When a (11-20) slab of FeO2Pt in #166 (thickness t = 6.9 Å) is calculated with WC (remark: doubtful: it includes the strain energy of another functional's geometry), the surface formation energy is 1.3 J/m².
When the (110) surface of Lu5Ir2 in C2/c (11.6 Å film) is calculated with r²SCAN+SOC, the surface formation energy is 1.4 J/m².
When Co2CuNb2 in #127 is calculated with SOGGA, the volume per atom is 13 A^3/atom.
We ran DFT (LDA) on a neutral Zr vacancy (next to 6 S) in Zr3S4Se2 in P-3m1 (36-atom cell) (remark: doubtful: the moment doesn't fit the electron count, so bands are partly filled on this k-mesh) and found that its total spin moment per cell is 0.882 μB and its highest spin moment of any atom is 0.092 μB.